Calculated properties

Compound	Case	Method	Remark	Result
Sn at the (10-12)[1-210] symmetric tilt grain boundary in hcp Ru	one solute atom per 0.69 nm²	DFT-r2SCAN	not checked against measurements	free-surface segregation energy from a substitutional site in bulk Ru (negative if bound) (solute at its most stable site on either fracture surface) -2.94 eV
W at the coincidence interface of Ru(0001) with Ti-terminated TiN(111)	one solute atom per 1.01 nm², matched at 16:13 surface cells, rotated by 13.9°, TiN strained by 0.3% and 0.3%	DFT-r2SCAN	not checked against measurements; an idealized interface, with no sites tried inside the TiN; the conductor would break within itself first	free-surface segregation energy from a substitutional site in bulk Ru (negative if bound) (solute on the Ru fracture surface) -0.43 eV
Al at the coincidence interface of Ru(0001) with β-Si3N4(0001)	one solute atom per 1.58 nm², matched at 25:3 surface cells, rotated by 30°, Si3N4 strained by 2.6% and 2.6%	DFT-r2SCAN	not checked against measurements; an idealized interface, with no sites tried inside the Si3N4; may not be fully relaxed; includes a transfer of charge that parted faces wouldn't have	free-surface segregation energy from a substitutional site in bulk Ru (negative if bound) (solute on the Si3N4 fracture surface) 0.85 eV
Mo at the coincidence interface of Ru(0001) with Si-terminated 3C-SiC(111)	one solute atom per 0.76 nm², matched at 4:3 surface cells, rotated by 30°, SiC strained by 1.4% and 1.4%	DFT-r2SCAN	not checked against measurements; an idealized interface, with no sites tried inside the SiC; includes a transfer of charge that parted faces wouldn't have	free-surface segregation energy from a substitutional site in bulk Ru (negative if bound) (solute on the SiC fracture surface) 1.48 eV